DFT results

[B3LYP] monoclinic SbNS2F6 (C2/m), at 4 GPa: calculated smallest direct gap = 3.750 eV
[LDA (VWN)] rhombohedral InCuO (R-3m): calculated band gap Eg = 0.00 eV
[DFT-LDA] orthorhombic Nb2Ru5Al (Pmmm): density of states N(E) averaged over approximately EF ± 0.2 eV = 0.905 states/eV per atom
[r2SCAN+rVV10] CrTe3Se8 (P-3m1): lattice parameter a = 7.695 angstrom, c lattice constant = 6.028 angstrom, mass per unit volume = 5.730 g/cm^3, average distance from each atom to its closest neighbor = 2.652 angstrom
[r2SCAN meta-GGA] trigonal ZnPtF6 (P-31c): bulk modulus K = 52 GPa
[WC] hexagonal BaF2, at 12 GPa: E_onset (α = 10 μm⁻¹) = 7.244 eV, reflectivity at 589 nm = 7.628 %, 589 nm refractive index = 1.763, 589 nm extinction coefficient = 0.000, 193 nm refractive index = 2.032, 193 nm extinction coefficient = 0.000; vs measured: BaF2 (cubic, Fm-3m) at ambient pressure: refractive index = 1.4744 (single crystal, at 589 nm, 298 K)
[HSE06 hybrid DFT] hexagonal LiBa2CuSb2 (P-6m2): volume = 30.4 Å³ per atom
[SevenNet-0 (machine-learned potential)] cubic NdCuO3 (Pm-3m) (remark: without LO-TO splitting): ω_max(Γ) = 587 cm⁻¹
[vdW-DF2] Ti3Sn (Pmmn), -1% uniaxial strain along [001]: density of states N(E) averaged over approximately EF ± 0.2 eV = 1.157 states/eV per atom
[N12] hexagonal Ti2SnN (P63/mmc), -2% biaxial strain in the (0001) plane: volume = 13.8 Å³ per atom
[r2SCAN meta-GGA] monoclinic YWAs3 (P21/m), -1.5% biaxial strain in the (001) plane: volume = 29.6 Å³ per atom
[DFT-LDA] Mg2Sc2Au (I4/mmm) (remark: without LO-TO splitting): ω_max(Γ) = 274 cm⁻¹
[M06-SX] cubic TaSb (P213): density of states N(E) averaged over approximately EF ± 0.2 eV = 0.367 states/eV per atom
[vdW-DF2] trigonal TaMo2S5Te (P3m1): density of states N(E) averaged over approximately EF ± 0.2 eV = 0.358 states/eV per atom
[DFT-LDA] RuCrCoGa (F-43m): volume = 11.8 Å³ per atom
[DFT-LDA] cubic IrSb (F-43m): enthalpy of formation = 0.34 eV per atom